Computed values

## a 5-atom Nb cluster on Si(111), with one CH3 on each top Si atom, lowest form found, unreacted with the surface
r²SCAN+rVV10 results
remark: this method missed its lab check; an atom lies within the surface; includes the cost of raising sunken adatoms to the surface; rests on an intact structure that is metastable against reacting with the surface
binding energy per atom relative to isolated adatoms (positive = bound): 0.80 eV